DFT results

SiC (P63/mmc); PBEsol+D3 (remark: doubtful: it includes the strain energy of another functional's geometry); energy relative to the P3m1 phase: 722.3 meV atom⁻¹